Computed values

We ran DD-PBE0 on HSE06 geometries on the (In_Hf–H_i) defect complex in baddeleyite-type hafnia (charge -1, spin 1/2, about C1 symmetry, nucleus: Hf with 7 O at 2.04 to 2.26 Å, 5.65 Å from the atom with the most spin) (remark: this charge is never the stable one) and found that its ∫(ρ↑ − ρ↓) dV over the atom's Voronoi cell is 0.009 electrons. When the (Bi_Si–Te_Si) defect complex in diamond cubic silicon (Fd-3m, cubic) (charge 0, spin 1/2, about C3v symmetry, nucleus: Si with 4 Si at 2.36 Å, 4.48 Å from the atom with the most spin, mean of 3 alike, the higher in isotropic coupling's size of 2 such) is calculated with HSE06 (remark: probably depends on the cell's size), the ∫(ρ↑ − ρ↓) dV over the atom's Voronoi cell is 0.002 electrons and the spin-up minus spin-down s occupation in the atom's PAW sphere is 0.002 electrons.